crystal  space group  system  expt.  method  remark  result
AlB2-type ZrB2  P6/mmm  +1.6% uniaxial strain along [11-20], other dimensions held  -  DFT (PBEsol)  -  mean distance to the nearest neighbour 2.055 Å; shortest distance from B to its first shell of neighbours 1.819 Å; longest distance from B to its first shell of neighbours 1.844 Å
B₂AlN₃  Imm2  -  -  r2SCAN+D4  -  hole mass (harmonic mean over directions) 0.736 m_e
MoTaNbC₃  I4mm  -  -  MACE-MPA-0 (machine-learned potential)  -  elastic constant C44 149.8 GPa; Poisson's ratio (Hill average) 0.275; longitudinal speed of sound in a polycrystal 7.669 km/s; transverse speed of sound in a polycrystal 4.274 km/s; elastic Debye temperature 634.9 K
Si-I  -  6 GPa  Si (Fd-3m) at ambient pressure: a = 5.43 Å (298 K); Si (cubic, Fd-3m) at ambient pressure: density 2.33 g/cm³ (298 K)  DFT (PBEsol)  -  lattice constant a 5.330 Å; density 2.463 g/cm³; mean distance to the nearest neighbour 2.308 Å; shortest distance from Si to its first shell of neighbours 2.308 Å; longest distance from Si to its first shell of neighbours 2.308 Å; change in volume -5.512 %
HfTiC₂  P4/mmm  -  -  r2SCAN meta-GGA  doubtful: it includes the strain energy of another functional's geometry  energy of mixing from TiC and HfC in the Fm-3m structure 62.35 meV/atom
SnGe  P-3m1  -  -  DFT (PBEsol)  -  bulk modulus 49 GPa
Y₂C  R-3m  -1% biaxial strain parallel to (0001)  -  r2SCAN meta-GGA  -  density of states within about 0.2 eV of the Fermi level 0.767 states/eV per atom; mean Fermi velocity 2.449 10⁵ m/s; Drude plasma energy (mean over directions) 2.468 eV; Drude plasma energy (in the basal plane) 2.817 eV; Drude plasma energy (along c) 1.550 eV; resistivity times mean free path, ρλ (mean over directions) 20.39 10⁻¹⁶ Ω m²
zinc-blende SiGe  F-43m  -  -  DFT (PBEsol)  -  lattice constant a 5.557 Å; density 3.898 g/cm³; mean distance to the nearest neighbour 2.406 Å; shortest distance from Si to its first shell of neighbours 2.406 Å; longest distance from Si to its first shell of neighbours 2.406 Å